DFT results

GeTe<sub>4</sub>Y (P4/nmm) / r²SCAN+D4 / localized surface plasmon resonance quality factor −ε<sub>1</sub>/ε<sub>2</sub> at 633 nm: 0.71 / reflectivity at 633 nm: 63 % / solar absorption efficiency of a flat surface: 43 % / T<sub>vis</sub> (10 nm film): 43 %
AlCOSc (R-3m) / r2SCAN meta-GGA / E<sub>f</sub>: -1.9 eV per atom
GeSiAsH (Pnma) / r²SCAN+D4 / V/N: 20 Å³ per atom
HgIn<sub>2</sub>Pt<sub>3</sub> (P6/mmm) / r²SCAN+rVV10 / maximum plasma frequency over all directions: 8.00 eV / plasma frequency spread Δω<sub>p</sub> (max − min): 4.14 eV
Fe<sub>2</sub>GePt (F-43m) / r2SCAN meta-GGA / √⟨v_F²⟩: 6.66 10⁵ m/s / majority-spin plasma frequency squared minus minority-spin plasma frequency squared: 27.1 eV²
Al<sub>4</sub>Hf<sub>5</sub> (P6<sub>3</sub>/mcm) / r2SCAN meta-GGA (remark: the magnetic order is undecided) / net spin moment: 0.0 μ_B/atom
KZn2As2 (I4/mmm) / DFT (PBEsol) / E<sub>f</sub>: -0.3 eV per atom
O<sub>4</sub>Tl<sub>3</sub>V (Imm2) / r2SCAN meta-GGA / high-frequency dielectric constant ε<sub>∞</sub> (r2SCAN): 5.49
CaLaIn2 (I4/mmm) / linear response in PBEsol / electron-phonon coupling constant: 0.34
BF<sub>6</sub>HgLi (P1) / HSE06 hybrid DFT / computed lowest direct bandgap: 6.31 eV
BiNb<sub>7</sub> (Im-3m) / r2SCAN meta-GGA / crystallographic density D<sub>x</sub>: 9.54 g/cm^3 / ΔE vs. competing phases: 51 meV per atom / cohesive energy per atom: 5.89 eV per atom / density of states at the Fermi level: 0.70 per eV per atom
CaLi<sub>2</sub>O<sub>4</sub>Si (Cm) / DD-r²SCANH / computed band gap E<sub>g</sub>: 9.0 eV
VTcO6 (P1) / r2SCAN meta-GGA / low-frequency dielectric constant: 51
Al<sub>2</sub>LiRh (Fm-3m) / r2SCAN meta-GGA / net spin moment: 0.0 μ_B/atom
O<sub>4</sub>SiTl<sub>4</sub> (I4<sub>1</sub>/a) / r2SCAN meta-GGA / largest principal effective mass of holes: 3.68 m₀ / splitting between the top two valence bands at the VBM: 0.41 eV / smallest splitting between the lowest and next conduction bands near the conduction band minimum: 0.13 eV / minimum splitting between the top two valence bands near the VBM: 0.24 eV / energy separation between the CBM and the opposite-spin conduction band edge: 0.00 eV / magnitude of the exchange splitting of the valence band edge: 0.00 eV
BeCl<sub>6</sub>Ra<sub>2</sub> (Fm-3m) / DFT-LDA / 1/α at 30.4 nm (TDDFT): 147.0 nm / 1/α at 58.4 nm (TDDFT): 7.0 nm / reflectance at a wavelength of 30.4 nm from time-dependent density functional theory: 0.44 % / reflectance at a wavelength of 58.4 nm from time-dependent density functional theory: 21.1 % / optical penetration depth at 30.4 nm divided by that at 58.4 nm: 21.0